Computed values

- RbSnBi (P-6m2): r²SCAN+rVV10 calculated energy band gap 0.00 eV